Simulation summary

Task: estimate the r²SCAN+rVV10 result for an N atom (in C6H19AlHfN3O2; bonded to 2 C and Hf; one of 3 alike) of the adsorbed product of the step Al-O-H* + Hf(NMe2)4 → Al-O-Hf(NMe2)3* + HNMe2 (earlier: AlMe3 monomer binds at O-H and loses Me as CH4, then H2O replaces the grafted group's Me with OH, releasing CH4 (twice)) on α-cristobalite SiO2(101) with 4.9 single silanols per nm² (coverage 0.61 per nm²) (remark: the product may have lower forms).
Answer: bond length N-C 1.45 Å, bond length N-Hf 2.03 Å and height above the adsorbate-free surface's top heavy atom 4.6 Å

Q: What does r²SCAN+rVV10 give for an N atom (bonded to 2 C and Sn; one of 2 alike) of intact adsorbed Sn(NMe2)4 on (111) surface of iridium with 25% of its fcc hollows occupied by oxygen in a 2×2 superstructure (coverage 0.98 per nm²) (remark: partly dissociated, with a bond stretched by over 18%)?
A: The bond length N-C is 1.45 Å, the bond length N-Sn is 2.06 Å and the height above the adsorbate-free surface's top heavy atom is 3.0 Å.